Neutral antisite zirconium on the hafnium sublattice (ZrHf) in Hf2Zr2C3 (P-1) (28-site supercell) was studied in GGA-PBEsol, where its density of states within about 0.4 eV of the Fermi energy equals 0.338 states/eV per atom.